Simulation summary

cubic Ni2Sc2Se7 (Fd-3m) by HSEsol → theoretical band gap Eg 0.0 eV
orthorhombic Ni2Ti3HfSi4 (Amm2) by PBEsol → atomic volume 14 Å³/atom
AsP, neutral missing arsenic atom (VAs) in a sheet, 32-atom cell, P-rich by vdW-DF3-opt2 (remark: doubtful: it includes the strain energy of another functional's geometry) → energy of formation 2.9 eV
tetragonal germanium disulfide (GeS2) (P4_2/nmc), iron dopant on a germanium site (FeGe), 1 in 8 by rVV10 → theoretical HOMO-LUMO energy gap ΔEHL 0.000 eV
orthorhombic Ag4Mg4Sr3Ba (Amm2) by PBEsol → atomic volume 28 Å³/atom
Al2AuPtLa, (100) film, about 9 Å thick (on the ordered crystal's own axes), with Ga for the outermost Al by HSE06 → average DOS within approximately ±0.2 eV of the Fermi level 0.484 states/eV per atom
hexagonal Al3PtY3Ge2 (P-62m) by r²SCAN-L (remark: doubtful: it includes the strain energy of another functional's geometry) → formation energy from the elements -0.9 eV per atom
tetragonal Ni4Ru(110) surface (I4/m), 7.9 Å film by HSE06 → theoretical band gap Eg 0.0 eV
orthorhombic BiIn2Te(001) surface (Cmcm), 12.3 Å film by r2SCAN → mean nearest-neighbour (NN) spacing 2.949 Å, film thickness (nucleus to nucleus) 10.14 Å, minimum interatomic distance 2.883 Å
orthorhombic AlIn3ScN5(100) surface (Imm2), 3.4 Å film by HSE06 → conduction band minimum below the vacuum level 3.1 eV
FeSi2 (Cmce), Cl substituting for Fe (site 2 of 2), 1 in 16 by PBEsol+U (remark: doubtful: the moment doesn't fit the electron count, so bands are partly filled on this k-mesh) → total magnetization of the cell 16.63 Bohr magnetons, largest atomic spin magnetic moment 1.991 Bohr magnetons
ScInTe3 (Cmc21), sheet, 1 layer by rVV10 → conduction-band effective mass 0.28 m0